DFT results

At the r2SCAN meta-GGA level, cascandite (CaScSi3O8(OH)) shows a B/G ratio of 1.65, a speed of longitudinal sound waves of 7.24 km/s, a transverse sound velocity of 4.19 km/s, an average sound velocity of 4.65 km/s, a TD of 613 K and a minimum lattice contribution to the thermal conductivity of 1.7 W m-1 K-1.

At the HSE06 hybrid DFT level, Li3PaSn2S6 (C2/m) shows a calculated bandgap energy of 1.8 eV.

According to r2SCAN meta-GGA, HfAg2Zn (Fm-3m) has a bulk modulus B of 127 GPa.

According to r2SCAN meta-GGA, Ti12Al3Sn (Pmmm) has a mean Ti Bader volume of 14.9 Å3, a mean Al Bader volume of 23.6 Å3 and a mean Sn Bader volume of 28.6 Å3.